Task: estimate the r²SCAN result for the (110) surface of La3CuN3 in P4/mmm.
Answer: surface energy 0.79 J m⁻²

Q: What does r²SCAN give for the (2 0 1) facet of AgSbS in Pnma?
A: The surface energy is 0.32 J m⁻².

Task: estimate the r²SCAN result for the (1 0 2) facet of RuMo2Nb3 in P4/mmm.
Answer: surface energy 2.91 J m⁻²

Task: estimate the r²SCAN result for the (1 0 1) facet of Ga2ZnSc in P4/mmm.
Answer: surface energy 1.40 J m⁻²

Q: What does r²SCAN give for the (10-11) facet of AlZn in R-3m?
A: The surface energy is 0.79 J m⁻².

Q: What does r²SCAN give for the (01-13) facet of Pt2YLi3 in P-3m1?
A: The surface energy is 0.87 J m⁻².

Q: What does r²SCAN give for the (0 0 1) facet of Mn4Sc3Ge4 in Immm?
A: The surface energy is 1.65 J m⁻².

Task: estimate the r²SCAN result for the (1 0 0) facet of vasilite (Pd16S7).
Answer: surface energy 1.13 J m⁻²

Task: estimate the r2SCAN+rVV10 result for the (1 1 1) facet of Tc2NbTi in Fm-3m.
Answer: surface energy 3.48 J m⁻²

Q: What does r2SCAN+rVV10 give for the (101) surface of TaNbS4 in Pm (remark: may be polar)?
A: The surface energy is 0.80 J m⁻².

Q: What does r²SCAN give for the (01-15) facet of Tl2Hf5C3 in R-3m?
A: The surface energy is 2.03 J m⁻².

Task: estimate the r²SCAN result for the (1 1 1) facet of Bi8Lu7LaO32 in I4.
Answer: surface energy 0.98 J m⁻²

Task: estimate the r2SCAN+rVV10 result for the (1 3 1) facet of SnY2Sb in Cmcm.
Answer: surface energy 1.04 J m⁻²

Q: What does r²SCAN give for the (1 0 0) facet of Pd2La2O5 in P4_2/m?
A: The surface energy is 1.17 J m⁻².

Q: What does r²SCAN give for the (0 1 0) facet of NbTi5C3 in C2/m?
A: The surface energy is 2.59 J m⁻².

Q: What does r²SCAN give for the (1 1 0) facet of HfSiO4 in I4_1/amd?
A: The surface energy is 1.51 J m⁻².

Q: What does r²SCAN give for the (1 1 1) facet of W2Si in I4/mcm?
A: The surface energy is 2.77 J m⁻².

Q: What does r2SCAN+rVV10 give for the (2 1 3) facet of HoTl9Te6 in I4/m?
A: The surface energy is 0.37 J m⁻².

Task: estimate the r²SCAN result for the (1 0 1) facet of SnPdSm in Pnma.
Answer: surface energy 1.00 J m⁻²

Q: What does r²SCAN give for the (001) surface of OsMo17N36 in Cm (remark: may be polar)?
A: The surface energy is 1.63 J m⁻².

Task: estimate the r²SCAN result for the (0 0 1) facet of Ba3Si4P6 in P2_1/m.
Answer: surface energy 0.65 J m⁻²

Task: estimate the r²SCAN result for the (023) surface of MgZn7O8 in Cm.
Answer: surface energy 1.22 J m⁻²

Task: estimate the r2SCAN+rVV10 result for the (10-10) surface of Cs3Tb2Br9 in R-3c.
Answer: surface energy 0.23 J m⁻²

Q: What does r2SCAN+rVV10 give for the (1 1 0) facet of GaInAg2Te4 in I-4?
A: The surface energy is 0.62 J m⁻².